Calculated properties

When CaAl₂SiO₆ [No. 9] is calculated with GGA-PBEsol, the electron effective mass is 0.42 m_e.
We ran SCAN on YScAl₂N₄ [No. 119] (remark: doubtful) and found that its electron effective mass is 0.39 m_e.
We ran GGA-PBEsol on HfSi₃C₄ [No. 215] (50% unlike-species pairs, Imm2 ordering) and found that its electron effective mass is 0.36 m_e.
We ran GGA-PBEsol on Sc₂Ga₄AlInO₁₂ [No. 5] (+2% strain along [100], no Poisson relaxation) and found that its electron effective mass is 0.33 m_e.
We ran GAM on CaNbNO₂ [No. 140] (remark: doubtful) and found that its electron effective mass is 0.33 m_e.
We ran HSE06 on RbTaP₂O₈ [No. 12] (+1.5% uniaxial deformation along [001]) (remark: doubtful) and found that its electron effective mass is 1.11 m_e.
When KBrI6 [R-3m] is calculated with LDA, the electron effective mass is 0.21 m_e.
We ran r²SCAN on calcite-type InBO₃ (+1% uniaxial deformation along [1-100]) and found that its electron effective mass is 0.44 m_e.
When Ag2AlInO4 [P2/m] is calculated with TASK, the electron effective mass is 0.44 m_e.
When LaLuO₃ [No. 62] ((100) biaxial strain, ε = -2.4%) is calculated with r²SCAN (remark: doubtful), the electron effective mass is 2.03 m_e.
When Be₈CoIrAl₂ [No. 115] (+1% strain along [100], no Poisson relaxation) is calculated with LAK (remark: doubtful), the electron effective mass is 0.38 m_e.
We ran GGA-PBEsol on MgInAlTe4 [I-4] and found that its electron effective mass is 0.40 m_e.